rev-vdW-DF2 run on elementary step SiH* → H* + Si* on O/Ru(0001) (O precoverage 11.8 nm⁻²), 1.02 nm² of surface per periodic cell (remark: this method missed its lab check on clean surfaces' barriers; the barrier may be too high, as the path starts above the reactants' lowest state) finished: activation barrier from the adsorbed reactant = 0.61 eV, reverse activation barrier from the separately adsorbed products = 0.22 eV, energy of the transition state less that on the clean surface, both relative to the gas = 1.50 eV
RPBE//rev-vdW-DF2 run on loss of one H atom from adsorbed CH₃CH₂OH to the Mo(110) surface, leaving CH₂CH₂OH* and H*, at a fluorine precoverage of 10.7 atoms per nm², 1.12 nm² of surface per periodic cell (remark: the layer has a lower arrangement that the search missed; the layer rearranges into a higher form than its reference, and a lower one may exist) finished: activation barrier from the adsorbed reactant = 1.33 eV, reverse activation barrier from the separately adsorbed products = 1.12 eV, energy of the transition state less that on the clean surface, both relative to the gas = 0.09 eV